Calculated properties

## zb-AlN:Be,Ti with Be on 8.33% and Ti on 8.33% of cation sites, stress-free, Al40Be4Ti4N48 SQS supercell, one configuration
LDA results
remark: not checked against measurements
E − Ewz: 32.9 meV per formula unit

## bilayer of a-ZrO2 on top of a-Al2O3, Al atom (bonded to 1 H at 1.64 Å and 4 O at 1.82 to 1.92 Å; bonded to the added H; 2.5 Å into the amorphous Al2O3 from the interface) at interstitial H (charge -1; 3.1 Å into the amorphous Al2O3 from the interface) in a stack
HSE06 ΔSCF results
remark: atoms' shifts narrowly missed their lab check; one small model of the interface; includes a wider rearrangement of the stack; the frozen core made Al's shifts 12% off in test molecules
aluminum 2p binding energy minus its average over the interior of the amorphous Al2O3 lacking the defect: -0.88 eV

## Ru(0001) surface with a 1/4 ML p(2×2) oxygen adlayer in hcp hollow sites, surface O atom (bonded to 3 Ru, and to In of the adsorbate; 0.1 Å above the adsorbate-free surface's top heavy atom) beside the adsorbed product of the step InMe3 → InMe2* + Me*, coverage 0.99 × 10¹⁴ cm⁻²
RPBE ΔSCF on r2SCAN+rVV10 geometries results
remark: its lab check passed, but had no case like this; the product may have lower forms
O 1s core-level binding energy relative to EF (calibrated against one experimental peak): 530.71 eV

## Os (P63/mmc), free-standing 1.08 nm thick (0001) film, 5 atomic layers, with 7.7 F atoms/nm² adsorbed in an ordered layer on the top face
r2SCAN results
remark: not checked against measurements
fluorine adsorption energy ΔE_ads per adatom (referenced to ½ F2, negative if favorable, without zero-point correction): -3.04 eV

## gaseous SnMeF, name: fluoro(methyl)tin
binary-encounter-Bethe (BEB) theory on G0W0 levels//ωB97X-D3(BJ) results
remark: not checked against measurements
total EI cross section (10 eV): 0.197 Å²
total EI cross section (12 eV): 0.603 Å²
total EI cross section (15 eV): 1.47 Å²
total EI cross section (20 eV): 3.43 Å²
total EI cross section (30 eV): 6.04 Å²
total EI cross section (50 eV): 8.03 Å²

## polar orthorhombic (Pca21) ZrO2 with La on 12.5% of the cation sites and Mo on 6.25% of the cation sites, stress-free, one quasi-random Zr26La4Mo2O64 cell
r2SCAN results
average clamped static dielectric constant: 32.0
κ along the long axis a (static, fixed strain): 23.4
static dielectric tensor component ε22 at constant strain: 35.5
ε33^S (static, polar axis c): 37.0

## one calcium atom on an unsupported 1H-WSe2 monolayer with two neighbouring columns of selenium removed
RPBE on r2SCAN+rVV10 geometries results
remark: the same calculation in r2SCAN+rVV10 missed its lab check; an electronic state is unsure; the highest hop lies on one face, not in the crossing
energy at the penetration transition state, referenced to the free atom: -0.73 eV
energy difference between the penetration transition state and an adatom on the pristine sheet, positive if the transition state is higher: -0.67 eV

## Be substituted at the Ta position in non-crystalline Ta50C25N25, site-averaged
PBEsol on r2SCAN geometries results
remark: not checked against measurements; a learned potential made the glass
substitution energy relative to bulk Be and bulk Ta: 1.39 eV

## the gas-phase silylation CrO2Cl2 + SiHCl3 → CrO2(SiCl3)Cl + HCl
r2SCAN-D4//ωB97X-D3(BJ) results
remark: not checked against measurements; a species has a lower, rearranged form
enthalpy change of the reaction at 298 K: 73.9 kJ/mol

## InSb (F-43m) with Se replacing 1.56% of the Sb atoms (2.3×10²⁰ cm⁻³), periodic impurity array (q = 0), undoped r2SCAN+rVV10 latt. params., w/o SOC
TASK on r2SCAN geometries results
remark: the same calculation in HSE06 missed its lab check
calculated change in the gap between the host-like VBM and CBM on doping: -0.066 eV

## cubic O3Y2, aluminum–oxygen defect pair (Al_Y–O_i), minimum-energy configuration at every charge state
HSE06 results
remark: it may have changed its form; not checked against measurements
ε(+2/0) − E_VBM at +2% (001) biaxial strain, lowest-energy orientation: 1.025 eV

## hydroxylated α-Al2O3(0001), with 15.3 bridging OH per nm², band of the O-H stretch of weakly hydrogen-bonded OH bonded to two Al and Mo (one mode per cell) at the reacting site before the step O-H* + (O)2MoF4* → (O)3MoF3* + HF (earlier: MoF6 binds at O-H and loses F as HF, then the grafted group loses F as HF to another O-H), 1.4 nm² cell
PBEsol results
remark: such values missed their lab check in r2SCAN+rVV10
harmonic normal-mode frequency: 3613 cm-1

## gaseous Ir(OH)4F2
r2SCAN-D4//ωB97X-D3(BJ) results
remark: strong spin-orbit coupling is left out
E(S = 1/2) − E(S = 3/2): 21.3 kJ/mol

## amorphous Zr2Al2O7, reaction Zr-O + H2 → Zr-H + H-O of one molecule with one Zr-O bond, mean over 3 typical bonds
r2SCAN+rVV10 results
remark: this method missed its lab check on reaction energies; a learned potential made the glass; the search is unsure in glasses with a metal; at some sites the attacked bond doesn't fully break
reaction energy ΔE referenced to the isolated molecule and the bare glass, negative if favorable: 1.81 eV

## amorphous gallium zinc oxide with an atomic Ga:Zn ratio of 1:5, O atom (bonded to 1 Ga and 3 Zn; 2.82 Å from the defect) at an O vacancy (charge 0; the missing O was bonded to 4 Zn; nearest metals Zn at 1.6 Å, Zn at 1.7 Å, Zn at 1.7 Å, Zn at 2.0 Å and Zn at 3.1 Å)
HSE06 on r2SCAN geometries results
remark: such values missed their lab check; a learned potential made the glass; the sign means little, as η is near 1
¹⁷O NMR quadrupolar coupling parameter C_Q: 4.78 MHz

## Gd-doped polar orthorhombic ZrO2 (Pca2₁) with Gd on 12.5% of cation sites and charge-compensating vacancies on 3.12% of O sites, (001) epitaxial film, +2% biaxial strain, alloy modeled by one Zr28Gd4O62 SQS
r2SCAN results
remark: not checked against measurements; a more distorted form of the stress-free polar phase is lower
cell length a: 5.415 Å
b-axis length: 5.224 Å
unit-cell edge c: 5.118 Å

## zinc-blende GaP (F-43m), Os on Ga's site, charge +1, atom: P with 1 Os at 2.27 Å and 3 Ga at 2.41 Å, 2.3 Å from the defect
PBEsol ΔSCF on r2SCAN geometries results
remark: such values missed their lab check, which had only other elements; one k-point can split like atoms by about 0.3 eV
P 2p core-electron binding energy shift (ΔCEBE) relative to the pristine lattice: 0.55 eV

## Sb2Te3, primary Te recoil, tetradymite, 140-atom cell, T = 0 K, lattice relaxed with r2SCAN+rVV10, knock-on atom with 3 Sb neighbours, launched along [0.09 0.91 -1 0.08], 16° from pointing straight at a bonded neighbour, 0.8 Å miss distance from the Sb atom 2.9 Å ahead, one MD trajectory, recoil energy 17.2 eV
HSE06 on r2SCAN geometries results
remark: not checked against measurements
trajectory maximum of E_pot − E_pot(perfect crystal): 10.08 eV

## added bromine atom in amorphous W2N, average over simulation cells, zero-point energy not included
RPBE on rescaled r2SCAN geometries results
remark: not checked against measurements; a site's energy may be too low, if the glass itself settled; the glass itself settled at a saddle, which makes this unsure; a most stable site has a host atom moved to another place, and a lower one may have been missed; an unconverged hop may be higher; leaves out a cell with no converged saddle; for H in metallic glasses such barriers are mostly above the measured ones; a learned potential made the glass
Ea,diff: 4.30 eV

## a-Ga2O3, Ga atom (bonded to 5 O; 2.88 Å from the defect) at interstitial H (charge -1; as H on metal; nearest metals Ga at 1.6 Å, Ga at 1.9 Å, Ga at 2.9 Å, Ga at 3.0 Å and Ga at 3.4 Å)
r2SCAN results
remark: such values missed their lab check; a learned potential made the glass; usually not the lowest form at this charge; includes a lasting rearrangement of the glass
⁷¹Ga quadrupole coupling C_Q (eQV_zz/h): -10.0 MHz
EFG asymmetry parameter η: 0.84

## gas-phase dissociative electron attachment e⁻ + W(CO)4(thf) → W(CO)3(thf)⁻ + CO, thf: tetrahydrofuran
r2SCAN-D4//ωB97X-D3(BJ) results
remark: not checked against measurements
thermodynamic energy threshold E_thr at 0 K: 1.11 eV

## LaF3 (0001), ligand transfer F* + BCl3 → Cl* + BFCl2, which hands Cl to a top La atom (originally bonded to 9 F; already with 1 Cl in place of as many F), 1.33 nm² surface cell
RPBE//r2SCAN+rVV10 results
remark: not checked against measurements; other bonds change too
energy of the separated products relative to the most strongly bound state found: 0.13 eV

## clean Ir(111), ordered monolayer of the carboxylic acid C7H6O2 (R-COOH → RCOO* + ½ H2, R = phenyl), coverage 4.49 molecules nm⁻², 2 per surface cell
rev-vdW-DF2 results
remark: not checked against measurements
work function of the unfunctionalized surface: 5.79 eV

## reaction Al(CH3)2(Cp)* → Al(CH3)2* + (Cp)* on Al-terminated θ-CuAl2(001)
rev-vdW-DF2 results
remark: this method missed its lab check; an adsorbate's ring lies on the surface, and has nearly left its metal; DFT didn't follow the whole path
transition-state energy relative to the adsorbed reactant: 0.17 eV

## reaction Hf(N(CH3)2)2(NH3)(Cp)* → Hf(N(CH3)2)2(NH2)(Cp)* + H* on Hf/N-terminated HfN(100)
harmonic transition-state theory on optB88-vdW//rev-vdW-DF2 results
remark: the same calculation in rev-vdW-DF2 missed its lab check on barriers; the barrier may be too low, as DFT didn't follow the whole path
log₁₀ of the forward rate constant kf (s⁻¹) at 200 °C: 4.7
log₁₀ of the forward rate constant kf (s⁻¹) at 300 °C: 6.2
log₁₀ of the forward rate constant kf (s⁻¹) at 400 °C: 7.2
log10 of the backward rate constant in site⁻¹ s⁻¹ at 300 °C and unit coverages: -9.5

## 4H-CSi, aluminum–magnesium defect pair (Al_Si–Mg_Si), 4H polytype, charge 0, spin 3/2, on the hexagonal site of Si and the quasi-cubic site of Si, about Cs symmetry, nucleus: C with 2 Si at 1.83 Å, 1 Al at 1.96 Å and 1 Mg at 2.10 Å, with the most spin
DD-PBE0 on HSE06 geometries results
isotropic HFCC for ¹³C: 10.1 MHz
dipolar ¹³C hyperfine coupling constant T (A∥ = a_iso + 2T): 15.2 MHz
integrated spin magnetization in the atom's Voronoi volume: 0.523 electrons

## rutile TiO2 (P42/mnm), Ir on Ti's site, charge +1, spin 1, about D2h symmetry, nucleus: O with 3 Ti at 1.94 to 1.98 Å, 4.57 Å from the atom with the most spin, mean of 8 alike
HSE06 results
remark: the sign means little, as η is near 1
nuclear quadrupole coupling constant of ¹⁷O: 1.58 MHz
EFG asymmetry parameter η: 0.93

## oxygen interstitial close to the amorphous Al2O3/amorphous In3GaZn2O8 interface, located 2.2 Å from interface 1 within a-Al2O3, at q = +2 bonded to 1 Al + 1 In + 1 O, at q = -2 bonded to 2 Al + 1 In
HSE06 results
remark: one site in one model; one charge is only metastable; the glass itself may hold the carrier; this method missed its lab check
thermodynamic charge-state transition energy (+2/+1) measured from the valence band top of amorphous In3GaZn2O8: 0.00 eV
(+2/+1) charge transition level below the CBM of amorphous In3GaZn2O8: 2.27 eV
thermodynamic charge-state transition energy (+2/+1) measured from the valence band top of amorphous Al2O3: -0.07 eV
(+2/+1) charge transition level below the CBM of amorphous Al2O3: 5.51 eV

## the reaction AlH3(N(CH3)3)* → AlH3* + N(CH3)3* on Al-terminated Al3Ta(110) precovered with 17.9 Ta per nm², 1.4 nm² cell
RPBE//rev-vdW-DF2 results
remark: further bonds break past the saddle
transition-state energy referenced to the vapor-phase reactant: -2.26 eV
change in transition-state energy from the clean surface, with both energies relative to the gas: -1.97 eV

## amorphous indium zinc oxide with an atomic In:Zn ratio of 1:3, O atom (of a hydroxyl; neighbours Zn at 2.03 Å (which has 5 O), In at 2.23 Å (5 O); H at 0.977 Å; 0.98 Å from the defect) at two interstitial H from a split H2 (charge 0; as one H on metal and a hydroxyl; the metals nearest to either H are Zn at 1.6 Å, Zn at 1.7 Å, Zn at 2.5 Å, Zn at 2.5 Å and In at 2.7 Å)
HSE06 ΔSCF on r2SCAN geometries results
remark: a learned potential made the glass; includes a lasting rearrangement of the glass
O 1s chemical shift in binding energy, referenced to the average of all O sites in the defect-free film: 1.06 eV

## alpha-quartz O2Si, nitrogen–sulfur defect pair (N_O–S_O), charge 0, spin 1/2, about C1 symmetry, nucleus: Si with 3 O at 1.61 to 1.62 Å and 1 N at 1.69 Å, 1.69 Å from the atom with the most spin
r2SCAN on HSE06 geometries results
integrated spin magnetization in the atom's Voronoi volume: 0.005 electrons

## the aqueous cleavage of the Si-Si bond of SiHF-Si on an edge of a ten-atom cage cut from silicon and capped with H, as on a (100) face (a cluster model of silicon) by F⁻ with NH4⁺, 3 further explicit waters, etchant at 1 mol/L, its parts already together, an alternative to the lowest path found, associative path
ωB97M-V/C-PCM//B3LYP-D4 results
remark: this method missed its lab check; rough, as a constrained structure stands in for a saddle
overall free-energy barrier ΔG‡ (25 °C, largest climb from the reactants or any earlier minimum): 60.2 kJ/mol